{"formula": "low-density amorphous InGaZnO4 (5.53 g/cm³)", "case": "96 O atoms, non-defective cell, melt-quench realization 1", "xc": "r²SCAN with semicore states", "remark": "such values missed their lab check; a learned potential made the glass", "mean size of the quadrupole coupling C_Q of ¹⁷O (over all) [MHz]": 3.73, "mean size of the quadrupole coupling C_Q of ¹⁷O (over the 51 bonded to 3 metals) [MHz]": 4.79, "mean size of the quadrupole coupling C_Q of ¹⁷O (over the 45 bonded to 4 metals) [MHz]": 2.52}
{"formula": "non-crystalline In–Ga–Zn oxide with [In]:[Ga]:[Zn] = 2:2:1", "case": "98 O atoms, non-defective cell, melt-quench realization 8", "xc": "HSE06 on r²SCAN geometries", "remark": "such values missed their lab check; a learned potential made the glass", "mean size of the quadrupole coupling C_Q of ¹⁷O (over all) [MHz]": 4.21, "mean size of the quadrupole coupling C_Q of ¹⁷O (over the 61 bonded to 3 metals) [MHz]": 5.13, "mean size of the quadrupole coupling C_Q of ¹⁷O (over the 37 bonded to 4 metals) [MHz]": 2.70}